DFT results

- near-interface As dangling bond back-bonded to one Al, one Ga and one In in Al$_{2}$O$_{3}$/As-terminated In$_{0.5}$Ga$_{0.5}$As(001), 1.0 Å into the In0.5Ga0.5As from interface 2, the lower As-terminated (001) face of In0.5Ga0.5As against Al2O3, total charge 0, reaction: As-H → bare As + H in a nearby bond: HSE06 (remark: one path at one site in one model; the bonds that change differ from those named; an end point may not be fully relaxed; more than one step, with one saddle converged; the path dips below its end; the products have a lower arrangement; not checked against measurements) back-reaction barrier, E$_{b}$,rev 0.63 eV
- amorphous In-Ga-Zn oxide (In:Ga:Zn = 10:1:1), In atom (bonded to 6 O; 3.53 Å from the defect) at interstitial H (charge -1; as a hydroxyl; nearest metals In at 2.5 Å, In at 2.8 Å, In at 2.8 Å, Ga at 2.8 Å and Zn at 2.9 Å): r²SCAN (remark: not checked against measurements; a learned potential made the glass; it may ionize in a larger cell; metals trap two of the electrons, and in HSE06 such forms are almost never as stable as charge +1; includes a lasting rearrangement of the glass; without the cell's charged background, about 0.2 eV higher per unit of positive charge; with the core hole its sign may differ) initial-state ΔBE(In 1s) vs. the In mean in the defect-free film -0.21 eV, In 1s binding energy shift in the initial-state approximation, relative to the same atom without the defect -0.07 eV
- 211 MAX phase AlTa$_{2}$C: GGA-PBEsol (remark: not checked against measurements) electron-phonon coupling strength λ 0.307, λ$_{tr}$ (∥ a) 0.315, λ$_{tr}$,c 0.301, logarithmically averaged phonon energy ħω_log 21.8 meV
- 6-atom aluminum cluster supported on bare β-Si$_{3}$N$_{4}$(0001), lowest form found, unreacted with the surface: r²SCAN+rVV10 (remark: this method missed its lab check; the program warned about an electronic state; the surface is metastable, as it has a lower form; the flat form isn't level) energy per atom to break the cluster up completely into isolated adatoms on the surface -0.66 eV, reaction energy for cluster(N) → cluster(N−1) + isolated adatom, all adsorbed -0.58 eV
- gaseous IrMe2, name: dimethyliridium: binary-encounter-Bethe (BEB) theory on Hartree-Fock orbitals with an ωB97M-V threshold (remark: not checked against measurements; Hartree-Fock's electronic state may differ from DFT's) maximum total ionisation cross section by electron impact 12.8 Å², electron energy at which the ionization cross section peaks 72 eV
- a-InGaZnO$_{4}$ (cooling rate 3 K/ps), O atom (bonded to 1 In, 1 Ga and 2 Zn; 3.81 Å from the defect) at interstitial H (charge -1; as H on metal; nearest metals Zn at 1.8 Å, In at 2.0 Å, In at 2.4 Å, Ga at 2.7 Å and Ga at 2.7 Å): r²SCAN (remark: not checked against measurements; a learned potential made the glass; usually not the lowest form at this charge; without the cell's charged background, about 0.2 eV higher per unit of positive charge; with the core hole its sign may differ) initial-state ΔBE(O 1s) vs. the O mean in the defect-free film -0.10 eV, O 1s binding energy shift in the initial-state approximation, relative to the same atom without the defect -0.07 eV
- dissociative attachment of an electron to an isolated InBr$_{3}$(thf) molecule to give InBr$_{2}$(thf) and an atomic bromine anion, thf: tetrahydrofuran: r²SCAN-D4//ωB97X-D3(BJ) (remark: not checked against measurements) reaction threshold energy from thermochemistry at 0 K 0.06 eV
- dissociative attachment of a free electron to SiFBrI (gas phase, products SiBrI⁻ and F): ωB97M-V//ωB97X-D3(BJ) (remark: not checked against measurements) reaction threshold energy from thermochemistry at 0 K 3.02 eV
- bare Cu(111) vs. β-Si$_{3}$N$_{4}$(0001), σ(OH) = 6.0 nm⁻², σ(NH) = 6.0 nm⁻², initial uptake of HfCl4 after the inhibitor acetic acid (100 Pa; a full layer wherever it stays), precursor at 10 Pa: transition-state theory on rev-vdW-DF2//r²SCAN+rVV10 (no better than guessing on published processes) (remark: this method missed its lab check on sticking probabilities; first steps on ideal surfaces, not a film's selectivity; the slab has a lower form; this approach missed its lab check on selectivity; uptake on Cu(111) is rough; uptake on hydroxylated Si3N4 may be too low) log10(rate on Cu(111) / rate on hydroxylated Si$_{3}$N$_{4}$) at 250 °C 7.2
- amorphous indium gallium zinc oxide with an atomic ratio of In:Ga:Zn = 4:1:1, O atom (bonded to 2 In, 1 Ga and 1 Zn; 3.50 Å from the defect) at interstitial H (charge -1; as a hydroxyl; nearest metals In at 2.5 Å, Zn at 2.6 Å, In at 2.7 Å, In at 2.7 Å and In at 3.0 Å): HSE06 on r²SCAN geometries (remark: such values missed their lab check; a learned potential made the glass; it may ionize in a larger cell; metals trap two of the electrons, and in HSE06 such forms are almost never as stable as charge +1) ¹⁷O quadrupolar coupling constant C_Q -2.25 MHz
- gaseous GaH2(NHMe), name: dihydrido(methylamido)gallium: PBE0-D3(BJ)//ωB97X-D3(BJ) IE_v 8.78 eV
- the gas-phase dissociative ionization e⁻ + Ru(chd)(CO) → Ru(chd)⁺ + CO + 2 e⁻, chd: 1,3-cyclohexadiene: r²SCAN-D4//ωB97X-D3(BJ) (remark: not checked against measurements) reaction threshold energy from thermochemistry at 0 K 8.73 eV
- breaking of the In-O bond in a cluster model of In$_{2}$O$_{3}$, In(OH)F(H$_{2}$O)-OIn(OH)$_{2}$(H$_{2}$O), on reaction with HF$_{2}$⁻ in the aqueous phase, 3 further explicit waters, etchant at 1 mol/L, a path on which the metal first binds the new group: ωB97M-V/SMD//B3LYP-D4 (remark: this method missed its lab check; rough, as its top isn't a saddle; the metal has fewer neighbors than in many solids, so may react far more easily than its film; the metal may hold too few waters; ωB97M-V's barriers on metals are below measured ones; forms with a further bridge, which can be much lower, were left out) activation free energy at 25 °C (largest rise from the reactants or any earlier minimum) 43.7 kJ mol⁻¹, log10 of the Eyring rate constant per bond (s⁻¹) at 25 °C and 1 M etchant 5.1
- copper (Fm$\bar{3}$m, cubic), atomic hydrogen adsorbed on the (100) surface, unreconstructed, with the step along [011], on the vicinal (9 -1 1) surface with terraces 11.4 Å wide, one H per 7.6 Å of step, with H at the step, bonded to 2 Cu of the terrace and 2 Cu of the step's foot: GGA-PBEsol (remark: not checked against measurements; on a coarse k-mesh; may be a saddle) relative energy (lowest-energy step site set to zero) 0.15 eV
- dissociative attachment of a free electron to NiClBr (gas phase, products NiCl⁻ and Br): B2GP-PLYP-D3(BJ)//ωB97X-D3(BJ) (remark: not checked against measurements; a ground state's spin is unsure) reaction threshold energy from thermochemistry at 0 K 2.06 eV
- gaseous ZrCpCl2⁻, triplet, anion of: dichloro(cyclopentadienyl)zirconium: PBE0-D3(BJ)//ωB97X-D3(BJ) (remark: a ground state's spin is unsure) ΔE(triplet → singlet) excluding zero-point energy 0.20 eV
- O$_{2}$_i molecule in a-In-Ga-Zn-O at an In:Ga:Zn atomic ratio of 2:1:1, at a site beside a void where it rests at charge 0 as a triplet O2 molecule, with O bonded to Zn at 2.43 Å, and O bonded to no metal: HISS (remark: a learned potential made the glass; not checked against measurements, and a related check on crystals missed; one site in one model) charge-state transition level (0/2−) under the CBM 0.87 eV, charge-state transition level (0/1−) under the CBM 0.55 eV, charge-state transition level (1−/2−) under the CBM 1.19 eV
- gallium–tin neutral-atom pair in isolation, lowest electronic state found, spin-unrestricted: scalar-relativistic PBE0 (remark: unlike r2SCAN's) number of unpaired electrons (n$_{α}$ − n$_{β}$) at r = 0.35 Å 3, number of unpaired electrons (n$_{α}$ − n$_{β}$) at r = 2 Å 3
- monoclinic zirconium dioxide (P2$_{1}$/c, monoclinic), Nb on the Zr site, charge +1, atom: O with 1 Nb at 1.92 Å and 2 Zr at 2.16 to 2.24 Å, 1.9 Å from the defect: HSE06 ΔSCF on r²SCAN geometries (remark: such values missed their lab check) O 1s binding energy shift with respect to the corresponding site in the pristine bulk 0.69 eV, O 1s XPS chemical shift vs. the mean of all oxygen sites in the defect-free crystal 0.44 eV
- the gas-phase dissociation MoO2Cl(NMe2)⁺ → MoO2(NMe2)⁺ + Cl: ωB97M-V//ωB97X-D3(BJ) (remark: not checked against measurements) dissociation energy at 0 K 3.26 eV
- atomic S adsorbate on non-crystalline HfO$_{2}$ with 6.7 OH per nm², coverage 0.84 per nm²: HSE06-D3//r²SCAN+rVV10 (remark: not checked against measurements; one small patch, and a learned potential made the glass; a bond of the surface opens) adsorption energy (negative if bound) -2.22 eV
- polar orthorhombic ZrO$_{2}$ whose cation sites are 6.25% La and 6.25% Gd, with 3.12% of the O sites vacant to compensate, stress-free, one quasi-random Zr28La2Gd2O62 cell, uniform polarization reversal through the tetragonal structure: r²SCAN+rVV10 (remark: not checked against measurements; the polar phase is strongly distorted; the tetragonal structure is distorted; the reversed state isn't stable) barrier to reach the tetragonal phase 9.0 meV per formula unit
- Si$_{0.5}$Ge$_{0.5}$(100)(2×1) at 1 ML H coverage (one H on each dimer atom), reaction Si-H* + SiMe3(NMe2) → Si-SiMe3* + HNMe2 (SiMe3(NMe2) = (dimethylamino)trimethylsilane), 1.22 nm² cell, gas at 10 Pa: transition-state theory on HSE06-D3(BJ)//r²SCAN+rVV10 (remark: r2SCAN+rVV10 missed its lab check on sticking probabilities; one random arrangement of the alloy; with estimated vibrations) log10 of the rate constant from the adsorbed state in s⁻¹ at 250 °C -1.3
- initially bare NiSi(010), in the setting Pnma, whose b is the shortest axis, after adsorbing 3.5 Br per nm², removal of one surface atom as NiBr2(g), 1.13 nm² cell: r²SCAN+rVV10 (remark: not checked against measurements; a rebuilt layer, which a real surface needn't reach; an upper bound; the starting surface has a lower form) energy cost of removal at the easiest site found, with any ligands abstracted from the surface 4.62 eV